When Cl2O2PtS2Tm2 (space group P-3m1, No. 164) (temperature: 300) is calculated with r2SCAN+rVV10, the r2SCAN BTE lattice thermal conductivity along c at room temperature is 1.09 W m⁻¹ K⁻¹.
When alpha-BeH2 (temperature: 300) is calculated with DFT (r2SCAN), the r2SCAN BTE lattice thermal conductivity along c at room temperature is 18.69 W m⁻¹ K⁻¹.
When LiO4VZn (space group Cmcm, No. 63) (temperature: 300) is calculated with DFT (r2SCAN), the r2SCAN BTE lattice thermal conductivity along c at room temperature is 4.55 W m⁻¹ K⁻¹.
We ran DFT (r2SCAN) on As2Ir2Sr (space group P3_221, No. 154) (temperature: 300, grain: 50) and found that its r2SCAN BTE lattice thermal conductivity along c at room temperature is 4.00 W m⁻¹ K⁻¹ and its fraction of bulk lattice thermal conductivity retained at a grain size of 50 nm at room temperature (r2SCAN) is 52 %.